DFT results

We ran LAK on r2SCAN geometries on an O atom (bonded to 2 Ga and 1 Zn; 3.53 Å from the defect) at interstitial H (charge -1; as a hydroxyl; nearest metals In at 2.7 Å, In at 2.8 Å, Ga at 3.2 Å, In at 3.5 Å and Zn at 3.5 Å) in amorphous InGaZnO$_{4}$ quenched at 270 K/ps (remark: such values missed their lab check; a learned potential made the glass; it may ionize in a larger cell; metals trap two of the electrons, and in HSE06 such forms are almost never as stable as charge +1) and found that its C_Q(¹⁷O) is 4.32 MHz.